Calculated properties

GeP2O6F2 [P-3, trigonal] by mBEEF → mh* (harmonic average over directions) 3.146 m_e
Hf3Si3N8 [R3], +4.5% biaxial strain in the (0001) plane by PBEsol (remark: doubtful) → mh* (harmonic average over directions) 2.077 m_e
Bi2MgO4 [C2/m, monoclinic], at 3 GPa by GAM → mh* (harmonic average over directions) 0.948 m_e
C10H16N2O3Te4 [C2/c, monoclinic] by SCAN+rVV10 → mh* (harmonic average over directions) 3.810 m_e
C9H5N [P-1, triclinic] by r2SCAN+D3(BJ) (remark: doubtful) → mh* (harmonic average over directions) 3.159 m_e
TlLi2AsS4 [I-42m, tetragonal], +1.5% biaxial strain in the (100) plane by LDA (remark: doubtful) → mh* (harmonic average over directions) 0.632 m_e
GaScBr6 [Fm-3m, cubic] by HSE06 (remark: doubtful) → mh* (harmonic average over directions) 1.001 m_e
SnHfO4 [P4/nmm, tetragonal] by PBEsol → mh* (harmonic average over directions) 0.942 m_e
Cd2PbSeTe2 [Cm, monoclinic] by GLLB-SC → mh* (harmonic average over directions) 0.712 m_e
BaLa2O4 [Cmcm] by PBEsol (remark: doubtful) → mh* (harmonic average over directions) 1.722 m_e
CsAs4N3O6 [P6/mmm, hexagonal], +3.6% shear strain between [1-100] and [11-20] by HSE06 (remark: doubtful) → mh* (harmonic average over directions) 2.233 m_e
C6H9N5Pd [P-1, triclinic], at 8 GPa by HSE06+D3(BJ) (remark: doubtful) → mh* (harmonic average over directions) 2.018 m_e
TaSn2AlO6 [Fm-3m, cubic], on the lattice of ScSn2TaO6 by PBEsol → mh* (harmonic average over directions) 0.407 m_e, median photon energy of the optical transitions 4.929 eV
MnCdSe2 [Cm, monoclinic] by PBEsol (remark: doubtful) → mh* (harmonic average over directions) 0.403 m_e
R-niobia, +0.75% biaxial strain in the (100) plane by LDA → mh* (harmonic average over directions) 1.919 m_e
Cd2BiSbO6 [R-3] by PBEsol → mh* (harmonic average over directions) 1.400 m_e, median photon energy of the optical transitions 5.916 eV
C10H14N4O3 [P-1, triclinic], at 2 GPa by TASK (remark: doubtful) → mh* (harmonic average over directions) 8.106 m_e
C7H6FN3O4S2 [P1] by LDA (remark: doubtful) → mh* (harmonic average over directions) 5.289 m_e
Rb3K2LiP2 [R-3m] by r2SCAN (remark: doubtful) → mh* (harmonic average over directions) 1.774 m_e
ordered K2PtTe1.5Se0.5 [Cm, monoclinic], +0.8% biaxial strain in the (100) plane by AM05 → mh* (harmonic average over directions) 1.464 m_e
Cd2PbSSe2 [Cm, monoclinic] by TASK (remark: doubtful) → mh* (harmonic average over directions) 1.101 m_e
GaSCl [Amm2, orthorhombic], +0.75% biaxial strain in the (001) plane by r2SCAN+D4 → mh* (harmonic average over directions) 1.719 m_e, energy relative to the unstrained structure 0.497 meV atom⁻¹, ⟨σ∥⟩ (tension positive) 0.578 GPa
ordered Mg0.8Zn0.2S [R3m, rhombohedral], -1.5% uniaxial strain along [11-20] by r2SCAN → mh* (harmonic average over directions) 0.693 m_e, energy relative to the unstrained structure 1.063 meV atom⁻¹, axial stress under uniaxial loading (tensile positive) -1.017 GPa
Al3GaBP5 [Cm], +1% uniaxial strain along [001] by r2SCAN → mh* (harmonic average over directions) 0.304 m_e, energy relative to the unstrained structure 0.700 meV atom⁻¹, axial stress under uniaxial loading (tensile positive) 1.232 GPa